Calculated properties

oxygen on a monolayer of Co on Cu(111) at +7.5% strain was studied in the mean of r²SCAN and BEEF-vdW, where its adsorption energy ΔE_O at θ = 1/4 ML equals -3.56 eV, its ν⊥(O) at 1/4 ML equals 378 cm-1 and its energy of interchanging the first and second layers of the O-covered surface equals 0.57 eV atom⁻¹.
Within LDA (VASP, on a learned potential's structure, mesh ang: 32), a (10-11) GB in Ru with P inserted in interstice 1 is found to have a grain boundary segregation energy per defect of -0.1 eV and a GB energy of 0.53 J/m^2.